DFT results

monoclinic Al3 N8 Sc5 (Pm), ordered Pm structure with 33% unlike-atom pairs
functional: MACE-MPA-0 (machine-learned potential)
E_form: -1.62 eV per atom

tetragonal rutile vanadium(IV) oxide, (001) in-plane biaxial strain of -1.2%
functional: WC
total magnetic moment per atom: 0.33 μ_B/atom

monoclinic Cd1 Mg2 O4 Zn1 (C2/m), (100) in-plane biaxial strain of +1%
functional: HSE06+D3(BJ)-ATM
calculated band gap E_g: 2.31 eV

RuPBr (P-6m2)
functional: HSE03
calculated band gap E_g: 0.00 eV

monoclinic dichromium pentafluoride (C2/c), -2.25% strain applied along the [010] axis
functional: revPBE
total magnetic moment per atom: 1.00 μ_B/atom

monoclinic Al2 Ga1 N2 P1 (P2_1), +3% strain applied along the [100] axis
functional: DFT-PBE
lattice parameter a: 6.031 Å
b-axis lattice constant: 5.439 Å
c-axis lattice parameter: 5.864 Å
ρ_calc: 3.655 g cm⁻³
average nearest-neighbor distance ⟨d_NN⟩: 2.017 Å
shortest center-to-vertex distance in the P coordination polyhedron: 2.354 Å

trigonal As5 Ga6 P1 (P3m1)
functional: MACE-MPA-0 (machine-learned potential)
remark: without LO-TO splitting
maximum zone-center phonon frequency (no LO-TO splitting): 339 cm-1

tetragonal Ag1 Mg2 Ni1 Sb2 (I-4c2)
functional: DFT-PBE
lattice parameter a: 8.919 Å
c-axis lattice parameter: 12.45 Å

orthorhombic Hf1 Si4 Ta3 (Pmm2)
functional: SCAN
density of electronic states g(E) within roughly 0.2 eV on either side of the Fermi level: 0.369 states/eV per atom

monoclinic Br4 Cu1 Ga1 (C2/m)
functional: PBE+D3(BJ)
calculated smallest valence-to-conduction band gap at the same k-point: 0.476 eV

SiO2 (P6422), +2.4% uniaxial strain along [1-100], other dimensions held
functional: DFT-PBE
average nearest-neighbor distance ⟨d_NN⟩: 1.632 Å
shortest center-to-vertex distance in the O coordination polyhedron: 1.629 Å
longest O–neighbour distance in the first coordination sphere: 1.634 Å

tetragonal Al1 Ir1 Rh2 (P4/mmm)
functional: DFT (LDA)
remark: doubtful
density of electronic states g(E) within roughly 0.2 eV on either side of the Fermi level: 0.979 states/eV per atom

CdHgS2 (Pmm2), -1% biaxial strain in the (100) plane
functional: DFT-PBE
average volume per atom: 26.3 Å3/atom

tetragonal Al2 Ca1 O6 Zr1 (P4/mmm)
functional: MACE-MPA-0 (machine-learned potential)
remark: without LO-TO splitting
maximum zone-center phonon frequency (no LO-TO splitting): 818 cm-1

CdO (Fm-3m)
functional: DFT-r2SCAN
remark: doubtful: the gap is so narrow that the bands may be crossed or inverted
calculated smallest valence-to-conduction band gap at the same k-point: 1.455 eV
measured: smallest direct gap = 2.22 eV (polycrystal, optical, degenerate n-type, annealed at 800 C, Burstein shifted, photocurrent spectroscopy)

monoclinic Hf1 N7 Ti6 (C2/m), -0.8% strain applied along the [001] axis
functional: revPBE
density of electronic states g(E) within roughly 0.4 eV on either side of the Fermi level: 0.402 states/eV per atom